According to AM05, B₅N₂SbPAs (Cm) (remark: doubtful: it includes the strain energy of another functional's geometry) has an energy of mixing from B5N2P2As and B5N2Sb2As in the Cm structure of 12.64 meV/atom.